Calculated properties

* LiCu2VSe3S (Cm): r2SCAN (remark: doubtful) effective mass of electrons 2.74 mₑ
* monoclinic KRbLaSbSe4 (No. 10): r2SCAN (remark: doubtful) effective mass of electrons 0.30 mₑ
* cubic Rb7LiO4 (No. 215): PBEsol effective mass of electrons 0.36 mₑ
* monoclinic Cd2Br3Cl3 (No. 5): PBEsol effective mass of electrons 1.09 mₑ
* tetragonal NaSbTe2 (No. 99): r2SCAN (remark: doubtful: the gap is so narrow that the bands may be inverted) effective mass of electrons 0.08 mₑ
* tetragonal Al6P5As (No. 115): SOGGA11 (remark: doubtful) effective mass of electrons 0.28 mₑ
* HfPtSi (F-43m): M11-L effective mass of electrons 1.18 mₑ
* orthorhombic SrLaLiSSe2 (No. 63): r2SCAN effective mass of electrons 0.55 mₑ
* monoclinic Cs2KCo3Se6 (No. 12): mBJ (remark: doubtful) effective mass of electrons 0.58 mₑ
* monoclinic MgCdVO4 (No. 8): PBEsol (remark: doubtful) effective mass of electrons 1.57 mₑ
* tetragonal CaC4Se4 (No. 141): r2SCAN+D3(BJ) (remark: doubtful) effective mass of electrons 0.61 mₑ
* hexagonal LiBa2CuSb2 (No. 187): HSE06 effective mass of electrons 0.33 mₑ
* trigonal Mg6S5Se (No. 164): r2SCAN effective mass of electrons 0.34 mₑ
* GaAl3AsP2Sb (Amm2): LAK (remark: doubtful: the cell isn't fully relaxed) effective mass of electrons 0.15 mₑ
* Ga3In2As4Sb (Cm): AK13 effective mass of electrons 0.05 mₑ
* tetragonal CaTaNO2 (No. 99): PBEsol effective mass of electrons 0.52 mₑ